## Pt2GeSi2 (space group No. 2), neutral silicon monovacancy (4-fold site), 30-atom cell
GGA-PBEsol results
average DOS within approximately ±0.4 eV of the Fermi level: 0.331 states/eV per atom

## (110)-oriented Zr8C3N2 surface (space group No. 12), 11.1 Å film
LDA results
average DOS within approximately ±0.2 eV of the Fermi level: 0.724 states/eV per atom

## (110)-oriented Hg2InSe surface (space group No. 12), 7.8 Å film
PBEsol+D3(BJ) results
E_vac − E_CBM: 4.07 eV

## Ti2Rh4Ni2B (space group No. 139)
PET-OMat-S (machine-learned potential) results
formation energy per atom: -0.63 eV/atom